Simulation summary

ωB97M-V//r2SCAN+rVV10 predicts that the reaction Hf(acac)3* + F* + Sn(acac)2(g) → Hf(acac)4* + SnF(acac)(g) at a top Hf atom (originally bonded to 6 F) on HfF4 (-111) (1.78 nm² cell) (remark: not checked against measurements; a state may be metastable; crowded by its periodic images) has a ligand uptake energy (negative = exothermic) of -0.03 eV. r2SCAN+rVV10 gives the reaction ZrBr3* + F* + SiBr4(g) → ZrBr4* + SiFBr3(g) at a top Zr atom (originally bonded to 6 F) on ZrF4 in amorphous form (1.39 nm² cell) (remark: not checked against measurements; a state may be metastable; one site of one small amorphous model) a ligand uptake energy (negative = exothermic) of 0.18 eV. r2SCAN+rVV10 gives the reaction Ca* + CH3OH(g) → Ca(OCH3)* + H* (on O) at a top Ca atom (originally bonded to 5 O) on bare CaO(100) surface (1.37 nm² cell) (remark: not checked against measurements) a ligand uptake energy (negative = exothermic) of -1.12 eV. RPBE//r2SCAN+rVV10 gives the reaction Al* + F* + Si(CH3)3(OCH3)(g) → Al(OCH3)* + SiF(CH3)3(g) at a top Al atom (originally bonded to 3 N and 3 F) on 3/4-ML F-covered AlN(0001) (ML = one F per top Al) (1.33 nm² cell) (remark: not checked against measurements; the polar slab has an unscreened field) a ligand uptake energy (negative = exothermic) of -0.64 eV. ωB97M-V//r2SCAN+rVV10 predicts that the reaction Ga* + F* + HCOOH(g) → Ga(HCOO)* + HF(g) at a top Ga atom (originally bonded to 3 N and 3 F) on 3/4-ML F-covered GaN(0001) (ML = one F per top Ga) (1.40 nm² cell) (remark: not checked against measurements; the polar slab has an unscreened field) has a ligand uptake energy (negative = exothermic) of -1.43 eV. rev-vdW-DF2//r2SCAN+rVV10 predicts that the reaction Co* + F* + SiCl4(g) → CoCl* + SiFCl3(g) at a top Co atom (originally bonded to 5 F) on CoF2(110) (1.25 nm² cell) (remark: not checked against measurements; its electronic state is in doubt) has a ligand uptake energy (negative = exothermic) of -0.96 eV. HSE06-D3(BJ)//r2SCAN+rVV10 gives the reaction Pd* + Cl* + CH3OH(g) → Pd(OCH3)* + HCl(g) at a top Pd atom (originally bonded to 4 Cl) on (110) facet of α-PdCl2 (1.55 nm² cell) (remark: not checked against measurements) a ligand uptake energy (negative = exothermic) of 0.77 eV. ωB97M-V//r2SCAN+rVV10 predicts that the reaction Ga* + F* + Hacnac(g) → Ga(acnac)* + HF(g) (acnac = 4-iminopent-2-en-2-olate) at a top Ga atom (originally bonded to 5 F) on fivefold site of GaF3(01-12) (2.01 nm² cell) (remark: not checked against measurements) has a ligand uptake energy (negative = exothermic) of -1.39 eV. RPBE//r2SCAN+rVV10 gives the reaction Hf* + F* + Htfac(g) → Hf(tfac)* + HF(g) (tfac = trifluoroacetylacetonate) at a top Hf atom (originally bonded to 6 F; already out on the surface, 6.3 Å from its lattice site) on fluorine-terminated m-HfO2(-111) with a F surface density of 18.3 nm⁻² (in a rebuilt form of the surface, 1.31 nm² cell) (remark: not checked against measurements; the surface has many rebuilt forms, and lower ones may exist; the surface is metastable, as it has a lower form) a ligand uptake energy (negative = exothermic) of 0.55 eV. ωB97M-V//r2SCAN+rVV10 predicts that the reaction GaCl3(PEt3)* + PEt3(g) → GaCl3(PEt3)2* at a top Ga atom (originally bonded to 3 O) on bare (010) surface of β-Ga2O3 (1.37 nm² cell) (remark: not checked against measurements; a state may be metastable; crowded by its periodic images; the surface is metastable, as it has a lower form) has a ligand uptake energy (negative = exothermic) of -0.51 eV. rev-vdW-DF2//r2SCAN+rVV10 gives the reaction Sc(Me2amd)2* + F* + H(Me2amd)(g) → Sc(Me2amd)3* + HF(g) (Me2amd = N,N'-dimethylacetamidinate) at a top Sc atom (originally bonded to 6 F) on ScF3(100) (6-fold coordinated site) (1.62 nm² cell) (remark: not checked against measurements; a state may be metastable) a ligand uptake energy (negative = exothermic) of 1.36 eV. rev-vdW-DF2//r2SCAN+rVV10 gives the reaction Al(dmae)* + F* + Hdmae(g) → Al(dmae)2* + HF(g) (dmae = 2-dimethylaminoethoxide) at a top Al atom (originally bonded to 3 F and 3 O) on α-Al2O3(0001) slab with a fluorinated surface holding 10.2 F per nm² (in a rebuilt form of the surface, 1.37 nm² cell) (remark: not checked against measurements; the surface has many rebuilt forms, and lower ones may exist) a ligand uptake energy (negative = exothermic) of -0.34 eV.